Computed values

NaPbBi (P6̄m2) by r2SCAN+rVV10 → formation enthalpy -0.05 eV/atom
Li₅ZrTaO₇ (C2/m) by DFT-HSE06 → computed lowest direct bandgap 5.43 eV, density 5.06 g/cm3